First-principles data

K<sub>4</sub>SeS (space group P4/mmm), gap: HSE06; the Bethe-Salpeter equation (on r2SCAN's bands, from HSE06's gap); energy of the lowest optically active exciton (with E<sub>g</sub> from HSE06): 2.65 eV